crystal  case  method  remark  highest temperature of the ALD window, scanned from 50 to 400 °C [°C]
thermal atomic layer deposition of Ni on Ni(111) using Ni(CO)4, O2 and CH3OH, pulsed in that order  doses: 10 Pa for 2 s then 100 Pa for 10 s then 100 Pa for 10 s, with 5 s purges  a mean-field microkinetic model on optB88-vdW//rev-vdW-DF2 (worse than guessing on published processes)  this model missed its lab check; the model has no sink for the precursor's carbon, so any that stays limits growth; no sign that the precursor is stable; saturation is unsure, as dense layers rebuild the surface  50
Rh growth on Rh(211) by thermal ALD with alternating Rh(cod)(acac) and HCOOH exposures  doses: 10 Pa for 2 s then 100 Pa for 10 s, with 5 s purges, acac: acetylacetonate, cod: 1,5-cyclooctadiene  a mean-field microkinetic model on RPBE//rev-vdW-DF2 (worse than guessing on published processes)  this model missed its lab check; every site acts as a step edge in the model; the precursor already loosens a ligand as it lands; the model has no sink for the precursor's carbon, so any that stays limits growth; no sign that the precursor is stable  400